Calculated properties

Q: What does r2SCAN+rVV10 with HSE06 band edges give for S_Al in AlPS₄ in No. 112 (in the growth that favours it most)?
A: The formation energy with the Fermi level at midgap is 1.07 eV.

Task: estimate the r2SCAN+rVV10 with HSE06 band edges result for N on Te's site in CdZn2Te3 in Cc (site 4a at 0.11 0.42 0.37, in the growth that favours it most).
Answer: formation energy with the Fermi level at midgap 2.00 eV

Q: What does r2SCAN with HSE06 band edges give for Al_Mg in MgAl₂O₄ spinel in No. 227 (in the growth that favours it most) (remark: further charges may be stable)?
A: The formation energy with the Fermi level at midgap is -1.49 eV.

Task: estimate the r2SCAN+rVV10 with HSE06 band edges result for a vanadium atom occupying a Mg lattice site in ordered Mg₀.₈Zn₀.₂Se in No. 160 (site 3a at 0 0 0.4, in the growth that favours it most).
Answer: formation energy with the Fermi level at midgap 0.93 eV